Within HSE06, tetragonal Si2BP [I-42d] (wavelength: 213) is found to have a refractive index at 213 nm on HSE06's bands of 3.12 and a birefringence at 213 nm on HSE06's bands of 0.028.